- rutile titania (#136), point defect Fe_{Ti}, charge -1, spin 5/2, about D2h symmetry, nucleus: Ti with 6 O at 1.90 to 2.05 Å, 3.51 Å from the atom with the most spin, mean of 4 alike: r2SCAN on HSE06 geometries (remark: not checked against measurements) ⁴⁷Ti quadrupolar coupling constant -14.2 MHz